DFT results

With r2SCAN+rVV10, we obtain for BaNd2S4 (100) (I-42d, tetragonal) a surface formation energy of 0.82 J/m2.

Calculations on Ta5GaGe2 (I4/mcm, tetragonal) with r2SCAN yield a density of 14.10 g cm⁻³, an energy relative to competing phases of 24 meV atom⁻¹, an energy of cohesion of 6.69 eV per atom and a DOS(E_F) of 0.63 per eV per atom.

With r2SCAN, we obtain for Y2Ni2Cu (Immm, orthorhombic) an enthalpy of formation of -0.34 eV per atom.

Calculations on MgZrN2 (I4_1/amd, tetragonal) with HSE06 yield an enthalpy of formation of -1.49 eV per atom.

Calculations on wurtzite MgTe (P6_3mc, hexagonal) with HSE06 yield a calculated E_g^dir of 3.31 eV and a calculated band gap including spin-orbit coupling of 3.03 eV. In experiments on it, the band gap is 3.49 eV (β, wurtzite, direct).

Calculations on Y36Ir12CO11 (P2/m, monoclinic) (no spin) with r2SCAN yield a density of 7.73 g cm⁻³, an energy of cohesion of 6.14 eV per atom and a DOS(E_F) of 0.585 per eV per atom.

Calculations on Cd2Sn2Sb3P (111) (C2, monoclinic) with r2SCAN+rVV10 yield a surface formation energy of 0.55 J/m2.

With r2SCAN+rVV10, we obtain for the (111) surface of HfZr4O (C2/c) a surface formation energy of 2.17 J/m2.

Calculations on ZrGe2O6 (311) (Pbcn, orthorhombic) with r2SCAN+rVV10 yield a surface formation energy of 1.51 J/m2.

With HSE06, we obtain for monoclinic YO(OH) a calculated E_g^dir of 5.84 eV and a calculated band gap including spin-orbit coupling of 5.78 eV.

Calculations on Sc12Al11SbN24 (P1, triclinic) (no spin) with HSE06 yield a calculated energy band gap of 2.76 eV.

Calculations on LiHf2Al5 (Pbam, orthorhombic) with r2SCAN yield a magnetic moment per atom of 0.00 μ_B/atom.

With r2SCANh, we obtain for Zn16Hf7RuO32 (C2/m, monoclinic) a density of 6.88 g cm⁻³ and an energy relative to competing phases of 74 meV atom⁻¹.

Calculations on LiFe6Ga6 (Immm, orthorhombic) with r2SCAN yield a modulus of rigidity of 72 GPa and a Young's modulus E of 180 GPa.

Calculations on V15GeP64 (C2, monoclinic) with r2SCAN yield an enthalpy of formation of -0.40 eV per atom.

Calculations on MgPt2Ga2 (P-3m1, trigonal) with r2SCAN yield a density of 10.92 g cm⁻³, an energy relative to competing phases of 6 meV atom⁻¹, an energy of cohesion of 4.49 eV per atom and a DOS(E_F) of 0.31 per eV per atom.